formula  space group  theory  r2SCAN BTE mode-averaged phonon linewidth normalized by frequency at 300 K [%]
monoclinic TlBS3  P21/c, No. 14  Boltzmann equation in r²SCAN  8.00